Calculated properties

r2SCAN meta-GGA gives the (211) surface of LiNiSn in F-43m (no spin) a surface energy of 0.66 J/m2.

r2SCAN meta-GGA predicts that Ba₄As₂Te (112) in No. 122 has a surface energy of 0.53 J/m2.

DFT (PBEsol) gives the (001) surface of Hf2Sb in I4/mmm a surface energy of 1.24 J/m2.

r2SCAN meta-GGA gives Na₃SeF (210) in No. 127 a surface energy of 0.55 J/m2.

r2SCAN+rVV10 predicts that the (001) surface of BaB2O4 in C2/c has a surface energy of 0.37 J/m2.

r2SCAN+U+rVV10 gives CuAs₂O₄ (100) in No. 135 a surface energy of 0.37 J/m2.

r2SCAN meta-GGA predicts that the (010) surface of MgZnAs4 in F222 has a surface energy of 0.59 J/m2.

r2SCAN meta-GGA predicts that Co₃Si (303̄1) in No. 194 has a surface energy of 1.99 J/m2.

r2SCAN+rVV10 gives CsNdSe₂ (101̄2) in No. 194 a surface energy of 0.56 J/m2.

r2SCAN meta-GGA predicts that the (001) surface of Co2NiPt3 in P21/m has a surface energy of 1.74 J/m2.

r2SCAN+rVV10 gives Li₃SbSe₄ (110) in No. 31 a surface energy of 0.30 J/m2.

r2SCAN+rVV10 gives Cs₂PbSe₂ (010) in No. 14 a surface energy of 0.25 J/m2.

r2SCAN+rVV10 gives Ge₂MoO₆ (100) in No. 12 a surface energy of 1.43 J/m2.

r2SCAN+rVV10 gives K₂PbSnBr₂Cl₄ (101̄) in No. 14 a surface energy of 0.26 J/m2.

r2SCAN meta-GGA predicts that NdCu₃Ni₄O₁₂ (310) in No. 204 has a surface energy of 1.56 J/m2.

r2SCAN meta-GGA gives MgB₂C₂ (100) in No. 58 a surface energy of 1.51 J/m2.

r2SCAN meta-GGA predicts that La₂₃Zr (101̄0) in No. 193 has a surface energy of 0.80 J/m2.

r2SCAN meta-GGA gives KSbO3-type La₃Ir₃O₁₁ (100) a surface energy of 1.35 J/m2.

r2SCAN meta-GGA predicts that InSe (101) in No. 58 has a surface energy of 0.37 J/m2.

DFT (PBEsol) gives K₃Sc₇Zr₃Se₁₅ (203̄) in No. 8 a surface energy of 0.44 J/m2.

r2SCAN meta-GGA gives NbWB (131) in No. 69 a surface energy of 3.26 J/m2.

r2SCAN+rVV10 predicts that ordered Hg₀.₂₅Zn₀.₇₅Se₀.₇₅S₀.₂₅ (201̄) in No. 8 has a surface energy of 0.50 J/m2.

r2SCAN meta-GGA gives ZrOsIrAl (111) in No. 216 (remark: may be polar) a surface energy of 2.91 J/m2.

r2SCAN meta-GGA gives GeB₃₁CN₃₁ (011̄2) in No. 160 (remark: may be polar) a surface energy of 2.78 J/m2.

r2SCAN meta-GGA predicts that the (0001) surface of ZnSnP2 in P-3m1 has a surface energy of 0.06 J/m2.

r2SCAN meta-GGA gives Cd₂Cr₃IrS₈ (011̄2) in No. 166 (remark: may be polar) a surface energy of 0.95 J/m2.

r2SCAN meta-GGA gives Zr₄CuAl₇ (101̄2) in No. 164 a surface energy of 1.86 J/m2.

r2SCAN meta-GGA gives Nb₃N (111) in No. 62 a surface energy of 2.65 J/m2.

DFT-LDA gives the (103) surface of La4Os in I41/amd a surface energy of 0.84 J/m2.

r2SCAN meta-GGA gives Ta₇WGe₁₆ (111) in No. 16 a surface energy of 1.15 J/m2.

r2SCAN+rVV10 gives Lu₂HfSnS₆ (011̄2) in No. 146 a surface energy of 0.66 J/m2.

r2SCAN meta-GGA predicts that the (011) surface of MgCdAs4 in P2221 has a surface energy of 0.59 J/m2.